Simulation summary

According to r2SCAN+rVV10, one NO molecule in hydrogenated amorphous silicon carbonitride (SiCN:H) with 39% H (modelled as Si36N22C28H54) (at one cell's bottleneck, centred 1.95 Å from the nearest atom of the undisturbed glass, closest contact N to H 2.12 Å, at the transition state) (remark: the glass is a bond-switching model; the search can miss sites where the gas takes an electron or reacts) has a harmonic wavenumber of the guest with the glass held still (highest mode) of 1910 cm-1, a harmonic wavenumber of the guest with the glass held still (2nd highest mode) of 230 cm-1, a harmonic wavenumber of the guest with the glass held still (3rd highest mode) of 180 cm-1, a harmonic wavenumber of the guest with the glass held still (4th highest mode) of 140 cm-1 and a harmonic wavenumber of the guest with the glass held still (5th highest mode) of 130 cm-1.
According to optB88-vdW//rev-vdW-DF2, the reaction CH2CCHCCH2* + O* → CH2CCHCCH* + OH* on Mo(111) (remark: not checked against measurements) has a reaction energy (each species adsorbed separately) of 0.40 eV.
At the HSE level, interstitial O in a stack of orthorhombic Hf0.5Zr0.5O2 between TiN(111) electrodes with 5.6 more O per nm² (7.5 Å from the electrode's outer plane at interface 1, in the orthorhombic Hf0.5Zr0.5O2, 6.3×10¹³ per cm²) (remark: one site in one model; run without spin; only one void was searched; not checked against measurements) shows a formation energy at the electrode's Fermi level (against O2 molecules) of -4.18 eV.
According to B2GP-PLYP-D3(BJ)//ωB97X-D3(BJ), NO⁻ formation by electron attachment to gas-phase NOI with loss of a neutral iodine atom (remark: not checked against measurements) has a thermochemical threshold energy at 0 K of 0.50 eV.